DFT results

- Ca2PtAu (P4/mmm): OFR2 (remark: doubtful) density of states within about 0.2 eV of the Fermi level 0.409 states/eV per atom
- BaMgGa3 (I-4m2), (100) face, thickness t = 11.3 Å: PET-OMAD-S (machine-learned potential) surface energy 0.69 J/m2
- W7Ag (Cmmm), (010) surface, 4.4 Å film: GGA-PBEsol surface energy 2.94 J/m2
- RuCoCu, (10-10) slab, ≈9-Å-thick layer: r²SCAN (remark: doubtful) work function 4.56 eV
- Au7CuAl2 (I4/mmm): HSE density of states within about 0.2 eV of the Fermi level 0.244 states/eV per atom
- V3Mn4Ga (Pmmm), lead dopant on a gallium site (Pb_Ga), on 1 of 4 sublattice sites: r²SCAN (remark: doubtful) lattice constant a 3.105 Å, lattice constant b 4.286 Å, lattice constant c 8.547 Å, mean distance from the doped site to its 14 nearest neighbours 2.894 Å, change in volume per atom 4.773 %
- PtAgCuAl9 (P4mm), neutral platinum on the copper site (Pt_Cu), 48-atom simulation cell: r²SCAN mean outward shift of the defect site's first shell of neighbours 0.021 Å, largest shift of a host atom 0.047 Å
- C3NH5Br (P-1), two-dimensional crystal, 1-layer-thick film: HISS electron affinity 2.58 eV
- Hg8Zn4Se6TeS5 (Cm): Stillinger-Weber (force field) volume 25.3 Å³/atom
- K2Na2ThO4 (C2/m): GGA-PBEsol lowest optical phonon at the zone centre (negative if imaginary) 98.50 cm⁻¹
- SrAgBi (P4/nmm), (001) surface, 15.0 Å film: PET-OMAD-S (machine-learned potential) surface energy 0.24 J/m2
- NbVMo3 (Cmcm), (001) face, thickness t = 8.8 Å: r²SCAN calculated band gap 0.00 eV
- Hf4InC2As (P-6m2), (11-20) surface, 5.0 Å film: HSE calculated band gap 0.00 eV
- LiSnAs (R-3m), neutral tin on the lithium site (Sn_Li), 24-atom supercell, elemental reference states: PBEsol+D3 (remark: doubtful: it includes the strain energy of another functional's geometry) formation energy 1.97 eV
- double perovskite Ba2CaTeO6, (110) face, thickness t = 8.9 Å: HISS+SOC electron affinity 2.62 eV
- VRu2Si (P4/mmm), chromium dopant on a vanadium site (Cr_V), on 1 of 8 sublattice sites: r²SCAN substitution energy 0.34 eV